First-principles data

| Crystal | System | Theory | Remark | Result |
|---|---|---|---|---|
| loss of one O atom from adsorbed CO2 to the N/Ti-terminated TiN(100) surface, leaving CO* and O* | - | RPBE//rev-vdW-DF2 | - | energy barrier for the surface reaction from the adsorbed initial state 0.30 eV; apparent activation barrier, referenced to the gas-phase reactant 0.26 eV |
| N2H4* dissociation to NH2NH* and H* on the Ru(0001) surface with 1.9 preadsorbed EtCp ligands per nm² | A = 1.59 nm² | RPBE//rev-vdW-DF2 | the reactant is unbound in this method, so this means little | energy barrier for the surface reaction from the adsorbed initial state 1.00 eV |
| elementary step CH2OH* → HCHO* + H* on the Al-terminated (110) surface of γ-TiAl | - | RPBE//rev-vdW-DF2 | - | energy barrier for the surface reaction from the adsorbed initial state 0.71 eV |
| dissociation of adsorbed CH3Cl into adsorbed CH3 and an adsorbed Cl atom on Si-terminated IrSi(011) (axes b < a < c) | - | r2SCAN+rVV10//rev-vdW-DF2 | the same calculation in rev-vdW-DF2 missed its lab check | energy barrier for the surface reaction from the adsorbed initial state 0.73 eV; apparent activation barrier, referenced to the gas-phase reactant 0.13 eV |
| splitting of chemisorbed Ta(CH3)3Cl2 into adsorbed Ta(CH2)(CH3)2Cl2 and a hydrogen adatom on Si-terminated TaSi2(10-12) | - | rev-vdW-DF2 | this method missed its lab check; the barrier may be too low, as DFT didn't follow the whole path | energy barrier for the surface reaction from the adsorbed initial state 0.52 eV; apparent activation barrier, referenced to the gas-phase reactant -0.72 eV |
| splitting of chemisorbed MoOCl2 into adsorbed MoCl2 and an oxygen adatom on Si-terminated Mo3Si(110) | - | r2SCAN+rVV10//rev-vdW-DF2 | the same calculation in rev-vdW-DF2 missed its lab check | energy barrier for the surface reaction from the adsorbed initial state 0.35 eV |
| SiH2F2* → SiH2F* + F* on C49 TiSi2(021) (Si-terminated, a < c < b setting) | - | RPBE//rev-vdW-DF2 | the reactant is unbound in this method, so this means little | energy barrier for the surface reaction from the adsorbed initial state 0.80 eV |
| *CH2CHCCH2 → *CH2CHCCH + *H over Ir(211) | - | rev-vdW-DF2 | this method missed its lab check | energy barrier for the surface reaction from the adsorbed initial state 0.51 eV |